First-principles data

Calculations on Y4Ni4Si7 (Cmcm) with r2SCAN yield a states at Fermi level of 0.408 per eV per atom. With r2SCAN, we obtain for Mn4FeCo2 (P4/nmm) a states at Fermi level of 0.328 per eV per atom. Calculations on oxyvanite (V3O5) with r2SCAN+U yield a states at Fermi level of 0.12 per eV per atom. Calculations on SrFe2N3 (Cmc21) with r2SCAN yield a states at Fermi level of 0.45 per eV per atom. With r2SCAN+rVV10, we obtain for Cu3Mn2O4F2 (C2/m) a states at Fermi level of 0.187 per eV per atom. Calculations on ZrTi3Rh4 (Cmmm) with r2SCAN yield a states at Fermi level of 0.92 per eV per atom.